GaInSe2 in #187 (biaxially strained by -1.6% in the (0001) plane) was studied in r²SCAN+D3(BJ), where its lattice parameter a equals 3.819 Å, its length of lattice vector c equals 16.70 Å, its ρ equals 5.392 g/cm3, its average nearest-neighbor distance ⟨d_NN⟩ equals 2.527 Å, its distance from gallium to the closest atom in its first coordination shell equals 2.433 Å and its first-shell Ga bond distance (max.) equals 2.476 Å. Within PBE, a sheet of SnCuO2 is found to have a lattice parameter a of 3.840 Å, an average nearest-neighbor distance ⟨d_NN⟩ of 2.029 Å and a vertical distance between the top and bottom atoms of 1.545 Å. GeO6Si2 in #5 (biaxially strained by -2.4% in the (001) plane) was studied in PBEsol, where its lattice parameter a equals 8.458 Å, its unit-cell parameter b equals 4.813 Å, its length of lattice vector c equals 5.559 Å, its ρ equals 3.300 g/cm3, its average nearest-neighbor distance ⟨d_NN⟩ equals 1.638 Å and its distance from germanium to the closest atom in its first coordination shell equals 1.738 Å. hafnium zirconate (HfZrO4) in #7 (under uniaxial strain of -1% in the [100] direction) was studied in PBE, where its lattice parameter a equals 5.124 Å, its unit-cell parameter b equals 5.246 Å, its length of lattice vector c equals 5.368 Å, its ρ equals 7.783 g/cm3, its average nearest-neighbor distance ⟨d_NN⟩ equals 2.088 Å and its distance from zirconium to the closest atom in its first coordination shell equals 2.051 Å.